With DFT-r2SCAN, we obtain for Y2ZnSi2 in P4/mbm a volume of 20 A^3/atom.
Calculations on ordered Ta0.0625Nb0.9375 in Cmmm with DFT-r2SCAN yield a bare conduction-electron plasma energy E_p of 7.94 eV, a lowest of the three principal unscreened plasma energies of 7.49 eV, a lowest plasmon energy of 10.52 eV, a localized surface plasmon resonance quality factor −ε_1/ε_2 at 633 nm of 0.10, a solar absorptance of an opaque sample of 31 % and a daylight transmittance of a 10 nm film of 23 %.
With DFT-r2SCAN, we obtain for BiSc2OsO8 in Cmmm a ΔE_f of -2.2 eV atom⁻¹.
Calculations on RhCu2Al4 in Cmmm with DFT-r2SCAN yield a ΔE_f of -0.5 eV atom⁻¹.
With DFT-r2SCAN, we obtain for Ta2NbPt8 in C2/m a ΔE_f of -0.7 eV atom⁻¹.
With DFT-HSE06, we obtain for KNa3Zn2Ge2 in Pm a computed band-gap energy of 0.2 eV.
With DFT-r2SCAN, we obtain for CaRhAuGa2 in P4/nmm a DOS at the Fermi level of 0.46 per eV per atom.
With r2SCAN+rVV10 shifted to the HSE06 gap, we obtain for Rb3SmEr2S6 in C2/m a RI (λ = 589 nm, ⊥ ab plane) of 2.17, a b-axis refractive index at 589 nm of 2.28 and a refractive index at 589 nm for light polarized along a of 2.28.
With DFT-r2SCAN, we obtain for Am3Si4 in Immm a reflectance at 450 nm of 42 %, a reflectance at 550 nm of 44 %, a reflectance at 633 nm of 45 % and a reflectance at 650 nm of 46 %.
Calculations on C4H6FKN2O6S in P-1 with r2SCAN+rVV10 yield an average QTAIM atomic volume of F of 14.5 Å3.
With DFT-r2SCAN, we obtain for CuAu8Ge2 in C2/m a CIELAB lightness L* of 85, a color coordinate a* of 1, a b* of 5 and a colour coordinate C* (CIELAB) of 5.
Calculations on Ba4NiRe2O12 in R-3m with r2SCAN+U yield a m_n* parallel to the (001) plane of 1.8 m₀ and an electron effective mass along [001] of 9.8 m₀.
Calculations on LaNi2Al in Pmmn with DFT-r2SCAN yield a DOS at the Fermi level of 0.49 per eV per atom.
Calculations on La6Mg22Al in Fm-3m with DFT-r2SCAN yield an average QTAIM charge of La of 0.88 e, an average QTAIM charge of Mg of -0.07 e and an average QTAIM charge of Al of -2.75 e.
With r2SCAN+rVV10 shifted to the HSE06 gap, we obtain for Tl2Bi2SnS6 in P-31m a refractive index n (λ → ∞) of 3.05, a clamped-ion dielectric permittivity ε(∞) of 9.33, an index of refraction at 589 nm of 3.52, a long-wavelength Δn of 0.026, a birefringence value (Δn) at λ = 589 nm of 0.212 and an E_onset (direct absorption, α = 1/μm) of 1.68 eV.
With DFT-r2SCAN, we obtain for TaCuZn in I4mm a DOS at the Fermi level of 0.47 per eV per atom.
Calculations on MgV4S8 in P-1 with DFT-r2SCAN yield an average QTAIM atomic volume of Mg of 5.8 Å3, an average QTAIM atomic volume of V of 9.0 Å3 and an average QTAIM atomic volume of S of 24.6 Å3.
Calculations on Nb5W2 in I4/mmm with DFT-r2SCAN yield an ε_2^inter(3 eV) of 19 and an ε_2^inter(5 eV) of 25.
With DFT-r2SCAN, we obtain for Pd14AuGe in Amm2 a saturation magnetic polarisation J_s of 0.16 T and a spin polarization at E_F of -57 %.
Calculations on Rb3Mn2I8 in R-3m with DFT-HSE06 yield a magnitude of the largest Mn magnetic moment within atomic spheres of 4.39 Bohr magnetons.
With r2SCAN + SOC, we obtain for Cs3Tl2I3Br2 in I4/mmm a VB spin splitting of 0.00 meV, a spin-splitting coefficient α_VB of 0.00 eV Å, a conduction-band spin splitting of 0.00 meV and a conduction-band spin-splitting coefficient α of 0.00 eV Å.
With DFT-r2SCAN, we obtain for HfNbCAs in P63mc an incompressibility of 199 GPa.
With r2SCAN+rVV10, we obtain for Ca4ScTe5 in I4/mmm an average QTAIM charge of Ca of 1.45 e, an average QTAIM charge of Sc of 1.58 e and an average QTAIM charge of Te of -1.48 e.
With DFT-r2SCAN, we obtain for Pt2CuZn8 in Immm a CIELAB lightness L* of 84, a color coordinate a* of 0.00, a b* of 8 and a colour coordinate C* (CIELAB) of 8.